Computed values

Calculations on a Ga atom (bonded to 4 O at 1.82 to 1.86 Å) in amorphous indium gallium oxide with an atomic In:Ga ratio of 3:1 (defect-free, quenched sample 8) with HSE06 on r2SCAN geometries (remark: such values missed their lab check; a learned potential made the glass; the sign means little, as η is near 1) yield a gallium-71 quadrupolar coupling C_Q of 10.1 MHz.
Calculations on a Ga atom (bonded to 4 O at 1.81 to 1.87 Å) (the 3rd highest in coupling of 4 such) in amorphous Ga-Zn oxide (Ga:Zn = 2:1) (defect-free, quenched sample 6) with r2SCAN meta-GGA (remark: such values missed their lab check; a learned potential made the glass) yield a gallium-71 quadrupolar coupling C_Q of -13.6 MHz and an EFG asymmetry parameter η of 0.46.
With HSE06 on r2SCAN geometries, we obtain for a Ga atom (bonded to 4 O; 3.14 Å from the defect) at interstitial H (charge -1; as H on metal; nearest metals Zn at 1.7 Å, Zn at 1.7 Å, Ga at 3.1 Å, Ga at 3.2 Å and Ga at 3.4 Å) in amorphous gallium zinc oxide with an atomic Ga:Zn ratio of 1:1 (remark: such values missed their lab check; a learned potential made the glass; usually not the lowest form at this charge) a gallium-71 quadrupolar coupling C_Q of 19.7 MHz.
Calculations on a Ga atom (bonded to 5 O at 1.81 to 2.13 Å) in amorphous gallium zinc oxide with an atomic Ga:Zn ratio of 5:1 (defect-free, quenched sample 4) with r2SCAN meta-GGA (remark: such values missed their lab check; a learned potential made the glass) yield a gallium-71 quadrupolar coupling C_Q of 19.8 MHz and an EFG asymmetry parameter η of 0.45.
Calculations on a Ga atom (bonded to 4 O; to 5 O without the defect; 2.76 Å from the defect) at interstitial H (charge +1; as a hydroxyl; nearest metals Ga at 2.5 Å, Ga at 2.5 Å, Ga at 2.6 Å, Ga at 2.8 Å and Ga at 2.8 Å) in Ga₂O₃ (amorphous) with LAK on r2SCAN geometries (remark: such values missed their lab check; a learned potential made the glass) yield a gallium-71 quadrupolar coupling C_Q of 19.0 MHz.
With r2SCAN meta-GGA, we obtain for a Ga atom (bonded to 4 O; to 5 O without the defect; 3.21 Å from the defect) at an O vacancy (charge 0; the missing O was bonded to 1 In, 1 Ga and 1 Zn; nearest metals In at 2.3 Å, Zn at 2.3 Å, Ga at 2.6 Å, Ga at 2.6 Å and Zn at 3.2 Å) in amorphous indium gallium zinc oxide with an atomic ratio of In:Ga:Zn = 1:4:1 (remark: such values missed their lab check; a learned potential made the glass; it may ionize in a larger cell; includes a lasting rearrangement of the glass) a gallium-71 quadrupolar coupling C_Q of -19.0 MHz and an EFG asymmetry parameter η of 0.81.
With r2SCAN meta-GGA, we obtain for a Ga atom (neighbours O at 1.81, 1.82, 1.84 and 1.92 Å; nearest metal Ga at 2.91 Å; 2.51 Å from the defect) at interstitial H (charge +1; as a hydroxyl; nearest metals Ga at 2.5 Å, In at 2.6 Å, Ga at 2.7 Å, Ga at 2.8 Å and In at 3.2 Å) in amorphous indium gallium oxide with an atomic In:Ga ratio of 1:2 (remark: such values missed their lab check; a learned potential made the glass; the sign means little, as η is near 1) a gallium-71 quadrupolar coupling C_Q of -22.7 MHz and an EFG asymmetry parameter η of 0.95.
With HSE06 on r2SCAN geometries, we obtain for a Ga atom (bonded to 5 O; 3.03 Å from the defect) at interstitial H (charge -1; as a hydroxyl; nearest metals Ga at 2.4 Å, In at 2.7 Å, In at 2.8 Å, Ga at 3.0 Å and Ga at 3.1 Å) in amorphous indium gallium oxide with an atomic In:Ga ratio of 1:1 (remark: such values missed their lab check; a learned potential made the glass; it may ionize in a larger cell; metals trap two of the electrons, and in HSE06 such forms are almost never as stable as charge +1) a gallium-71 quadrupolar coupling C_Q of 21.0 MHz.
With r2SCAN meta-GGA, we obtain for a Ga atom (bonded to 4 O; 2.65 Å from the defect) at interstitial H (charge -1; as a hydroxyl; nearest metals Ga at 2.3 Å, Ga at 2.7 Å, Ga at 2.7 Å, Ga at 2.7 Å and In at 2.8 Å) in amorphous In-Ga oxide (In:Ga = 1:5) (remark: such values missed their lab check; a learned potential made the glass; metals trap two of the electrons, and in HSE06 such forms are almost never as stable as charge +1; includes a lasting rearrangement of the glass; the sign means little, as η is near 1) a gallium-71 quadrupolar coupling C_Q of -10.1 MHz and an EFG asymmetry parameter η of 1.
With HSE06 on r2SCAN geometries, we obtain for a Ga atom (bonded to 4 O; 3.13 Å from the defect) at interstitial H (charge -1; as a hydroxyl; nearest metals Zn at 2.3 Å, Ga at 2.5 Å, In at 2.7 Å, In at 3.0 Å and Ga at 3.1 Å) in amorphous indium gallium zinc oxide with an atomic ratio of In:Ga:Zn = 2:3:1 (remark: such values missed their lab check; a learned potential made the glass; it may ionize in a larger cell; metals trap two of the electrons, and in HSE06 such forms are almost never as stable as charge +1; includes a lasting rearrangement of the glass) a gallium-71 quadrupolar coupling C_Q of 23.2 MHz.
With r2SCAN meta-GGA, we obtain for a Ga atom (with a share of the trapped electrons; neighbours O at 1.86, 1.88 and 2.00 Å; nearest metal Zn at 2.44 Å; 4.07 Å from the defect) at interstitial H (charge -1; as a hydroxyl; nearest metals Zn at 2.4 Å, In at 2.7 Å, In at 3.1 Å, Ga at 3.1 Å and Ga at 3.2 Å) in amorphous indium gallium zinc oxide with an atomic ratio of In:Ga:Zn = 4:1:1 (remark: such values missed their lab check; a learned potential made the glass; it may ionize in a larger cell; metals trap two of the electrons, and in HSE06 such forms are almost never as stable as charge +1; includes a lasting rearrangement of the glass) a gallium-71 quadrupolar coupling C_Q of 21.6 MHz and an EFG asymmetry parameter η of 0.34.
With HSE06 on r2SCAN geometries, we obtain for a Ga atom (bonded to 4 O at 1.80 to 1.88 Å) in amorphous indium gallium zinc oxide with an atomic ratio of In:Ga:Zn = 1:3:6 (defect-free, quenched sample 7) (remark: such values missed their lab check; a learned potential made the glass) a gallium-71 quadrupolar coupling C_Q of -15.2 MHz.